Calculated properties

rev-vdW-DF2 predicts that CH3OH* decomposition to CH3O* and H* on the (321) face of molybdenum carrying 1.8 acetylacetonate groups per square nanometer (1.67 nm² cell, acac: acetylacetonate) (remark: this method missed its lab check on clean surfaces' barriers; the layer has a lower arrangement that the search missed) has an intrinsic activation energy of the surface step, from the adsorbed reactant of 0.33 eV and a reverse barrier height, E_b,rev, from products at infinite separation on the surface of 2.21 eV. RPBE//rev-vdW-DF2 gives the dissociation of adsorbed N2O into N2* and O* on Ru(0001) bearing 1.3 2,4-dimethylpentadienyl per nm² (1.59 nm² cell, dmpd: 2,4-dimethylpentadienyl) an intrinsic activation energy of the surface step, from the adsorbed reactant of 0.14 eV, a reverse barrier height, E_b,rev, from products at infinite separation on the surface of 2.92 eV and an E_a,app (from the gas-phase reactant) of -0.27 eV. r2SCAN+rVV10//rev-vdW-DF2 gives the bond-breaking step RhCl3* → RhCl2* + Cl* on silicon-precovered rhodium (111), 9.9 Si nm⁻² (1.01 nm² surface supercell) (remark: the same calculation in rev-vdW-DF2 missed its lab check on clean surfaces' barriers; a bond is so stretched that an adsorbate may be little more than its pieces; it may split as it lands; the slab's lower magnetic state isn't used) an intrinsic activation energy of the surface step, from the adsorbed reactant of 0.28 eV.